Simulation summary

formula & system & functional & remark & ionisation energy (vertical) [eV] & EA_vert [eV] & AEA [eV] & VDE of the anion [eV] \\
\hline
gaseous GeCl3(OSiH3) & name: trichloro(siloxy)germane & CCSD(T)//ωB97X-D3(BJ) & not checked against measurements & 11.73 & 0.23 & 1.62 & 3.50 \\
gaseous NiH(iPr-amd) & name: (N,N'-diisopropylacetamidinato)hydridonickel & r2SCAN-D4//ωB97X-D3(BJ) & not checked against measurements & 7.35 & 0.80 & 0.97 & 1.26 \\